Computed values

The carbon interstitial in monoclinic hafnium oxide (net magnetization 0 μB (q = +4), 1 μB (q = +3), metastable geometry for q = +4) was studied in HISS (remark: one charge is never the lowest (negative U); this method missed its lab check), where its (4+/3+) charge transition level above the VBM equals 2.99 eV and its (4+/3+) charge transition level below the CBM equals 3.59 eV.
Within DD-RSH-CAM, rhodium on the silicon site in 3C-silicon carbide [#216] (remark: less sure for a partly filled d or f shell; a lower state may be missing) is found to have a (+/0) charge transition level above the VBM of 1.83 eV, a (+/0) charge transition level below the CBM of 0.61 eV, a (0/−) charge transition level above the VBM of 2.30 eV and a (0/−) charge transition level below the CBM of 0.14 eV.